SnGeSb4Te8, sheet, -1% uniaxial strain along a shortest lattice vector | GGA-PBE | theoretical smallest direct gap 0.768 eV
K3YMn2O6 (space group Pnnm) | PBE+U | ΔE$_f$ -2.2 eV per atom